Calculated properties

Q: What does DFT (r2SCAN) give for a rhombohedral MgTi4Mn2(01-12) slab in No. 166?
A: The work function is 3.42 eV.

Q: What does DFT (r2SCAN) give for monoclinic SrCoPd in No. 11?
A: The density is 6.48 g/cm³, the energy above competing phases is 46 meV/atom and the states at Fermi level is 0.49 per eV per atom.

Q: What does r2SCAN+rVV10 give for monoclinic FeSc2RuTe6 in No. 6?
A: The formation energy is -0.80 eV/atom.

Task: estimate the DFT (r2SCAN) result for tetragonal K2SrTc2O5F2 in No. 129.
Answer: formation energy -2.31 eV/atom